DFT results

diffusion of the interstitial H along the (114)[1-10] symmetric tilt grain boundary in C11b WSi2 was studied in RPBE (remark: not checked against measurements), where its segregation energy from the same defect in bulk WSi2 (negative if bound) equals -1.00 eV.